Simulation summary

DFT (r2SCAN) run on IrNPdSr₂ [P4/mmm] finished: unscreened free-carrier plasma energy ħω_p = 4.32 eV, minimum unscreened plasma energy over polarizations = 1.45 eV, lowest-energy plasmon = 5.11 eV, LSPR quality factor −ε′/ε″ (λ = 633 nm) = 0.03, α_s (opaque sample) = 45 %, luminous transmittance T_lum for a 10 nm thin film = 38 %
DFT (r2SCAN) run on ScY₂Zn₃ [P3̄m1] finished: unscreened free-carrier plasma energy ħω_p = 4.07 eV, lowest-energy plasmon = 13.07 eV, α_s (opaque sample) = 49 %, luminous transmittance T_lum for a 10 nm thin film = 27 %, spectral width of the hyperbolic regime = 0.00 eV, mean imaginary dielectric constant ε₂ due to interband transitions at wavelengths of 800 to 2500 nm = 13
DFT (r2SCAN) run on Ge₃InSr₄ [Pmm2] finished: unscreened free-carrier plasma energy ħω_p = 2.26 eV, minimum unscreened plasma energy over polarizations = 0.58 eV, lowest-energy plasmon = 11.53 eV, α_s (opaque sample) = 59 %, luminous transmittance T_lum for a 10 nm thin film = 29 %, spectral width of the hyperbolic regime = 0.60 eV
DFT (r2SCAN) run on GeRh₅Sc₂Si₂ [P4/mbm] finished: unscreened free-carrier plasma energy ħω_p = 4.03 eV, minimum unscreened plasma energy over polarizations = 2.19 eV, lowest-energy plasmon = 18.97 eV, α_s (opaque sample) = 47 %, luminous transmittance T_lum for a 10 nm thin film = 27 %, spectral width of the hyperbolic regime = 0.00 eV
DFT (r2SCAN) run on Au₃GeSr [P4/nmm] finished: unscreened free-carrier plasma energy ħω_p = 5.20 eV, minimum unscreened plasma energy over polarizations = 4.91 eV, lowest-energy plasmon = 11.54 eV, LSPR quality factor −ε′/ε″ (λ = 633 nm) = 0.42, α_s (opaque sample) = 38 %, luminous transmittance T_lum for a 10 nm thin film = 30 %
DFT (r2SCAN) run on Ir₃La₂P₄Ru [P4̄m2] finished: unscreened free-carrier plasma energy ħω_p = 3.59 eV, minimum unscreened plasma energy over polarizations = 2.24 eV, lowest-energy plasmon = 18.35 eV, α_s (opaque sample) = 52 %, luminous transmittance T_lum for a 10 nm thin film = 30 %, spectral width of the hyperbolic regime = 0.00 eV
DFT (r2SCAN) run on BaNi3P3 [Pm-3n] finished: unscreened free-carrier plasma energy ħω_p = 4.08 eV, lowest-energy plasmon = 3.25 eV, photon-energy span of the clear window above the plasmon = 0.00 eV, LSPR quality factor −ε′/ε″ (λ = 633 nm) = 1.2, α_s (opaque sample) = 33 %, luminous transmittance T_lum for a 10 nm thin film = 41 %
DFT (r2SCAN) run on Ag₃MgSc₂ [P3̄m1] finished: unscreened free-carrier plasma energy ħω_p = 3.78 eV, lowest-energy plasmon = 11.05 eV, LSPR quality factor −ε′/ε″ (λ = 633 nm) = 0.50, α_s (opaque sample) = 37 %, luminous transmittance T_lum for a 10 nm thin film = 44 %, spectral width of the hyperbolic regime = 0.00 eV
DFT (r2SCAN) run on YPtIn6 [P4/mmm] finished: unscreened free-carrier plasma energy ħω_p = 4.13 eV, minimum unscreened plasma energy over polarizations = 3.55 eV, lowest-energy plasmon = 12.14 eV, LSPR quality factor −ε′/ε″ (λ = 633 nm) = 0.11, α_s (opaque sample) = 34 %, luminous transmittance T_lum for a 10 nm thin film = 15 %
DFT (r2SCAN) run on LaNi₄Sn₂ [I4/mcm] finished: unscreened free-carrier plasma energy ħω_p = 3.14 eV, minimum unscreened plasma energy over polarizations = 2.82 eV, lowest-energy plasmon = 13.49 eV, α_s (opaque sample) = 46 %, luminous transmittance T_lum for a 10 nm thin film = 31 %, spectral width of the hyperbolic regime = 0.00 eV
DFT (r2SCAN) run on CaIrAl2 [Cmcm] finished: unscreened free-carrier plasma energy ħω_p = 4.66 eV, minimum unscreened plasma energy over polarizations = 2.13 eV, lowest-energy plasmon = 14.63 eV, LSPR quality factor −ε′/ε″ (λ = 633 nm) = 0.92, α_s (opaque sample) = 41 %, luminous transmittance T_lum for a 10 nm thin film = 47 %
DFT (r2SCAN) run on Ca3Au2Pb3 [P-62m] finished: unscreened free-carrier plasma energy ħω_p = 4.83 eV, minimum unscreened plasma energy over polarizations = 3.74 eV, lowest-energy plasmon = 2.56 eV, photon-energy span of the clear window above the plasmon = 0.00 eV, LSPR quality factor −ε′/ε″ (λ = 633 nm) = 0.81, α_s (opaque sample) = 30 %
DFT (r2SCAN) run on Lu3Pt4 [R-3] finished: unscreened free-carrier plasma energy ħω_p = 3.23 eV, minimum unscreened plasma energy over polarizations = 3.17 eV, lowest-energy plasmon = 13.76 eV, LSPR quality factor −ε′/ε″ (λ = 633 nm) = 0.12, α_s (opaque sample) = 40 %, luminous transmittance T_lum for a 10 nm thin film = 25 %
DFT (r2SCAN) run on LaSc5Ag4 [P4/mmm] finished: unscreened free-carrier plasma energy ħω_p = 4.10 eV, minimum unscreened plasma energy over polarizations = 2.64 eV, lowest-energy plasmon = 11.14 eV, LSPR quality factor −ε′/ε″ (λ = 633 nm) = 0.47, α_s (opaque sample) = 38 %, luminous transmittance T_lum for a 10 nm thin film = 39 %
r2SCAN+rVV10 run on AsBaBrYb [R3m] finished: unscreened free-carrier plasma energy ħω_p = 0.96 eV, lowest-energy plasmon = 8.20 eV, α_s (opaque sample) = 79 %, luminous transmittance T_lum for a 10 nm thin film = 66 %, spectral width of the hyperbolic regime = 0.00 eV, mean imaginary dielectric constant ε₂ due to interband transitions at wavelengths of 800 to 2500 nm = 3.7
DFT (r2SCAN) run on Nb3RhN [Cmcm] finished: unscreened free-carrier plasma energy ħω_p = 3.67 eV, minimum unscreened plasma energy over polarizations = 3.22 eV, lowest-energy plasmon = 15.49 eV, LSPR quality factor −ε′/ε″ (λ = 633 nm) = 0.01, α_s (opaque sample) = 38 %, luminous transmittance T_lum for a 10 nm thin film = 17 %
DFT (r2SCAN) run on BaSn₃Sr [Cmcm] finished: unscreened free-carrier plasma energy ħω_p = 2.80 eV, minimum unscreened plasma energy over polarizations = 1.65 eV, lowest-energy plasmon = 11.01 eV, α_s (opaque sample) = 54 %, luminous transmittance T_lum for a 10 nm thin film = 35 %, spectral width of the hyperbolic regime = 0.20 eV
DFT (r2SCAN) run on CaCoLa₃ [Pm3̄m] finished: unscreened free-carrier plasma energy ħω_p = 2.26 eV, lowest-energy plasmon = 9.66 eV, LSPR quality factor −ε′/ε″ (λ = 633 nm) = 0.01, α_s (opaque sample) = 39 %, luminous transmittance T_lum for a 10 nm thin film = 26 %, mean imaginary dielectric constant ε₂ due to interband transitions at wavelengths of 800 to 2500 nm = 42
DFT (r2SCAN) run on AuCu₉Pd₂ [P4/mmm] finished: unscreened free-carrier plasma energy ħω_p = 6.68 eV, minimum unscreened plasma energy over polarizations = 6.58 eV, LSPR quality factor −ε′/ε″ (λ = 633 nm) = 0.89, α_s (opaque sample) = 28 %, luminous transmittance T_lum for a 10 nm thin film = 31 %, spectral width of the hyperbolic regime = 0.00 eV
DFT (r2SCAN) run on GaMg₁₄Si [Amm2] finished: unscreened free-carrier plasma energy ħω_p = 5.16 eV, minimum unscreened plasma energy over polarizations = 4.78 eV, lowest-energy plasmon = 11.74 eV, LSPR quality factor −ε′/ε″ (λ = 633 nm) = 2.0, α_s (opaque sample) = 13 %, luminous transmittance T_lum for a 10 nm thin film = 19 %
DFT (r2SCAN) run on CaGa₄Ir [Cmcm] finished: unscreened free-carrier plasma energy ħω_p = 4.82 eV, minimum unscreened plasma energy over polarizations = 4.08 eV, lowest-energy plasmon = 14.33 eV, LSPR quality factor −ε′/ε″ (λ = 633 nm) = 0.45, α_s (opaque sample) = 33 %, luminous transmittance T_lum for a 10 nm thin film = 24 %
DFT (r2SCAN) run on GePt₂SiY [P4/nmm] finished: unscreened free-carrier plasma energy ħω_p = 4.89 eV, minimum unscreened plasma energy over polarizations = 3.36 eV, lowest-energy plasmon = 18.00 eV, LSPR quality factor −ε′/ε″ (λ = 633 nm) = 0.35, α_s (opaque sample) = 41 %, luminous transmittance T_lum for a 10 nm thin film = 37 %
DFT (r2SCAN) run on CuIrPtZr [Pmmm] finished: unscreened free-carrier plasma energy ħω_p = 3.32 eV, minimum unscreened plasma energy over polarizations = 3.22 eV, lowest-energy plasmon = 13.69 eV, α_s (opaque sample) = 42 %, luminous transmittance T_lum for a 10 nm thin film = 10 %, spectral width of the hyperbolic regime = 0.00 eV
DFT (r2SCAN) run on Nb2CoAl3 [P63/mmc] finished: unscreened free-carrier plasma energy ħω_p = 2.35 eV, lowest-energy plasmon = 18.74 eV, α_s (opaque sample) = 43 %, luminous transmittance T_lum for a 10 nm thin film = 21 %, spectral width of the hyperbolic regime = 0.00 eV, mean imaginary dielectric constant ε₂ due to interband transitions at wavelengths of 800 to 2500 nm = 42